| Crystal | Symmetry | System | Functional | Result |
|---|---|---|---|---|
| CuAuAgZn₄ | No. 10 | - | r2SCAN | atomic volume 15.6 Å^3/atom |
| alpha-WP₂ | - | Ag_W defect, 1 out of 12 | r2SCAN | unit-cell edge length a 8.538 Å; b-axis lattice constant 3.224 Å; c lattice constant 7.473 Å; ⟨d⟩ from the doped site to its 11 NNs 2.806 Å; atomic volume change ΔΩ/Ω0 1.689 % |
| CsPbInBrCl₅ | No. 1 | - | HSE06 | calculated band gap 4.31 eV |
| InGaSb₂ | No. 6 | - | PBEsol | calculated electronic gap between occupied and empty levels 0.000 eV |
| La₃Pt₂Ge₂ | No. 71 | - | r2SCAN+D3(BJ)+SOC | calculated band gap 0.00 eV |
| LaAuZnAs₂ | No. 156 | - | OFR2 | electronic DOS in a window of about ±0.2 eV centered on the Fermi energy 0.058 states/eV per atom |
| Mo₃VSe₈ | No. 25 | S_Se defect (site 2 of 4), x_S = 12.5% | r2SCAN+D3(BJ) | electronic DOS in a window of about ±0.4 eV centered on the Fermi energy 0.331 states/eV per atom |
| CaScSe₂ | No. 129 | - | r2SCAN+rVV10 | E_f -2.05 eV atom⁻¹ |
| Au₃GaSn | No. 11 | - | LDA | calculated band gap 0.00 eV |
| MgSc₂Au | No. 123 | - | PBEsol | bulk modulus K 83 GPa |
| MgNiO3 | R-3 | (0001) surface, 13.5 Å film | r2SCAN | electron affinity 6.47 eV |
| Ni₂AuZn | No. 123 | - | PBEsol | atomic volume 12.6 Å^3/atom |
| Sn₂PtSe₆ | No. 12 | Cl_Se defect (next to 1 Pt and 2 Sn), 1 out of 18 | r2SCAN+rVV10 | ΔE_sub -0.22 eV |
| MgCdSi₂P₄ | No. 82 | Hg_Cd defect, 1 out of 4 | r2SCANh | calculated maximum gap around the Fermi energy 2.224 eV; calculated electronic gap between occupied and empty levels 2.224 eV |
| ZnCdSb₂Te₄Cl₂ | No. 12 | - | r2SCAN | E_f -0.46 eV atom⁻¹ |
| Ag2CrO2 | P-3m1 | neutral Cr vacancy, 35-atom cell | r2SCAN | mean radial shift ⟨Δr⟩ of the defect's first neighbours (negative if inward) 0.229 Å; maximum atomic displacement in the host lattice 0.250 Å |